Calculated properties

orthorhombic NiCoFeMn (space group Pmmm), at 3 gigapascals
functional: PBEsol
unit-cell parameter a: 3.455 angstrom
lattice parameter b: 3.467 angstrom
lattice parameter c: 3.474 angstrom
theoretical density: 9.114 g/cm3
average distance from each atom to its closest neighbor: 2.447 angstrom

monoclinic C8H8N4O2 (space group P21/c), at 1.5 gigapascals
functional: HSE06+D3
unit-cell parameter a: 6.499 angstrom
lattice parameter b: 3.794 angstrom
lattice parameter c: 14.99 angstrom
theoretical density: 1.760 g/cm3
average distance from each atom to its closest neighbor: 1.134 angstrom
minimum distance from H to its nearest neighbors: 1.007 angstrom

monoclinic SnNi6Sr2 (space group C2/m), uniaxially strained by +0.5% along [100]
functional: r2SCAN
unit-cell parameter a: 9.595 angstrom
lattice parameter b: 5.565 angstrom
lattice parameter c: 5.860 angstrom
theoretical density: 7.096 g/cm3
average distance from each atom to its closest neighbor: 2.521 angstrom
minimum distance from Ni to its nearest neighbors: 2.347 angstrom

trigonal Cu7CdO8 (space group P3m1), -1% (0001) biaxial strain
functional: r2SCAN
unit-cell parameter a: 3.132 angstrom
lattice parameter c: 21.88 angstrom
theoretical density: 6.120 g/cm3
average distance from each atom to its closest neighbor: 1.929 angstrom
minimum distance from Cd to its nearest neighbors: 2.162 angstrom
maximum first-shell bond length around cadmium: 2.181 angstrom

monoclinic C10H24P2O4 (space group C2/m), uniaxially strained by -2% along [001]
functional: rVV10
unit-cell parameter a: 12.61 angstrom
lattice parameter b: 8.690 angstrom
lattice parameter c: 7.844 angstrom
theoretical density: 1.206 g/cm3
average distance from each atom to its closest neighbor: 1.213 angstrom
minimum distance from O to its nearest neighbors: 1.269 angstrom

monoclinic Sn3O4 (space group P21/c), -1.5% (100) biaxial strain
functional: r2SCAN+rVV10
unit-cell parameter a: 8.198 angstrom
lattice parameter b: 4.774 angstrom
lattice parameter c: 5.675 angstrom
theoretical density: 6.303 g/cm3
average distance from each atom to its closest neighbor: 2.054 angstrom
minimum distance from Sn to its nearest neighbors: 2.043 angstrom

tetragonal Co2ZrGe3 (space group I4/mmm), -1% (001) biaxial strain
functional: r2SCAN
unit-cell parameter a: 3.876 angstrom
lattice parameter c: 23.89 angstrom
theoretical density: 7.901 g/cm3
average distance from each atom to its closest neighbor: 2.373 angstrom
minimum distance from Co to its nearest neighbors: 2.250 angstrom
maximum first-shell bond length around cobalt: 2.345 angstrom

Mn3AsCl2Br (space group Pm), -0.5% biaxial strain in the (010) plane
functional: PBEsol
unit-cell parameter a: 6.672 angstrom
lattice parameter b: 3.877 angstrom
lattice parameter c: 7.355 angstrom
theoretical density: 3.409 g/cm3
average distance from each atom to its closest neighbor: 2.420 angstrom
minimum distance from As to its nearest neighbors: 2.443 angstrom